Compound	System	Functional	Remark	Result
Cr–Tl pair (neutral atoms, isolated)	lowest-lying state found, measured from the free-atom dissociation limit	scalar-relativistic r2SCAN	not checked against measurements; lacks spin-orbit coupling, which matters here	interaction energy (1 Å apart) 181.5 eV; interaction energy (1.1 Å apart) 120.3 eV; interaction energy (1.2 Å apart) 81.30 eV; interaction energy (1.3 Å apart) 54.53 eV; interaction energy (1.4 Å apart) 36.72 eV; interaction energy (1.5 Å apart) 24.62 eV
an isolated pair of neutral Y and Mo atoms	lowest electronic state found, relative to the separate atoms	scalar-relativistic r2SCAN	not checked against measurements	interaction energy (0.3 Å apart) 9985.6 eV; interaction energy (0.35 Å apart) 6721.8 eV; interaction energy (0.4 Å apart) 4776.5 eV; interaction energy (0.45 Å apart) 3391.7 eV; interaction energy (0.5 Å apart) 2423.1 eV; interaction energy (0.6 Å apart) 1341.2 eV
He–Ar pair (neutral atoms, isolated)	lowest-lying state found, measured from the free-atom dissociation limit	scalar-relativistic LDA	the same calculation in r2SCAN missed its lab check on noble gases' repulsion below 80 eV	interaction energy (0.05 Å apart) 7409.3 eV; interaction energy (0.07 Å apart) 4742.3 eV; interaction energy (0.1 Å apart) 2835.5 eV; interaction energy (0.125 Å apart) 2004.9 eV; interaction energy (0.15 Å apart) 1491.5 eV; interaction energy (0.2 Å apart) 919.4 eV
Ar–Os pair (neutral atoms, isolated)	lowest-lying state found, measured from the free-atom dissociation limit	scalar-relativistic Hartree-Fock	not checked against measurements; lacks spin-orbit coupling, which matters here	interaction energy (1.6 Å apart) 14.48 eV; interaction energy (1.8 Å apart) 7.181 eV; interaction energy (2 Å apart) 3.789 eV; interaction energy (2.2 Å apart) 2.183 eV; interaction energy (2.4 Å apart) 1.370 eV; interaction energy (2.6 Å apart) 0.902 eV
Br–Ta pair (neutral atoms, isolated)	lowest-lying state found, measured from the free-atom dissociation limit	scalar-relativistic LDA	not checked against measurements	interaction energy (0.35 Å apart) 8718.7 eV; interaction energy (0.4 Å apart) 5939.1 eV; interaction energy (0.45 Å apart) 4182.8 eV; interaction energy (0.5 Å apart) 3003.5 eV; interaction energy (0.6 Å apart) 1570.3 eV; interaction energy (0.7 Å apart) 870.7 eV
H–Ta pair (neutral atoms, isolated)	lowest-lying state found, measured from the free-atom dissociation limit	scalar-relativistic ωB97M-V	not checked against measurements	interaction energy (0.3 Å apart) 492.7 eV; interaction energy (0.35 Å apart) 337.5 eV; interaction energy (0.4 Å apart) 239.5 eV
Si–Os pair (neutral atoms, isolated)	lowest-lying state found, measured from the free-atom dissociation limit	scalar-relativistic ωB97M-V	not checked against measurements	interaction energy (0.6 Å apart) 830.1 eV; interaction energy (0.7 Å apart) 490.0 eV; interaction energy (0.8 Å apart) 301.2 eV
Be–Pd pair (neutral atoms, isolated)	lowest-lying state found, measured from the free-atom dissociation limit	scalar-relativistic r2SCAN	not checked against measurements	interaction energy (0.9 Å apart) 48.39 eV; interaction energy (1 Å apart) 27.88 eV; interaction energy (1.1 Å apart) 15.63 eV; interaction energy (1.2 Å apart) 8.237 eV; interaction energy (1.3 Å apart) 3.692 eV; interaction energy (1.4 Å apart) 0.870 eV
F–Au pair (neutral atoms, isolated)	lowest-lying state found, measured from the free-atom dissociation limit	scalar-relativistic LDA	not checked against measurements	interaction energy (0.25 Å apart) 6836.5 eV; interaction energy (0.3 Å apart) 4390.9 eV; interaction energy (0.35 Å apart) 2938.2 eV; interaction energy (0.4 Å apart) 2045.9 eV; interaction energy (0.45 Å apart) 1465.6 eV; interaction energy (0.5 Å apart) 1066.5 eV
Co–Ni pair (neutral atoms, isolated)	lowest-lying state found, measured from the free-atom dissociation limit	scalar-relativistic MP2	not checked against measurements; less sure, as one determinant describes the pair poorly; far from CCSD(T), as second order isn't enough	interaction energy (1.3 Å apart) 11.61 eV; interaction energy (1.4 Å apart) 5.919 eV
an isolated pair of neutral B and Ta atoms	lowest electronic state found, relative to the separate atoms	scalar-relativistic ωB97M-V	not checked against measurements	interaction energy (0.45 Å apart) 781.8 eV; interaction energy (0.5 Å apart) 569.1 eV; interaction energy (0.6 Å apart) 319.3 eV
Li–Kr pair (neutral atoms, isolated)	lowest-lying state found, measured from the free-atom dissociation limit	scalar-relativistic ωB97M-V	not checked against measurements	interaction energy (0.35 Å apart) 677.8 eV; interaction energy (0.4 Å apart) 501.2 eV; interaction energy (0.45 Å apart) 373.7 eV; interaction energy (0.5 Å apart) 281.0 eV; interaction energy (0.6 Å apart) 165.4 eV; interaction energy (0.7 Å apart) 104.1 eV